Compound & System & Theory & Remark & Energy of reactive adsorption from the gas phase, negative for exothermic adsorption [eV] \\
\hline
acetylacetone (enol) adsorbed on Si(100)-(2×1), with one NH2 and one H on each dimer, and every NH2 on the same side of the row & coverage 0.85 per nm², reacted: 1 of its O on 1 Si, 1 of its C on 1 Si, inserted into a surface bond, and in the surface 1 Si-Si bond opened & r2SCAN+rVV10 & not checked against measurements; other products may be lower & -1.10 \\